DFT results

Calculations on the (001) facet of monoclinic RbAg3Te2 in C2/m, no. 12 with r²SCAN+rVV10 yield an IP of 2.64 eV.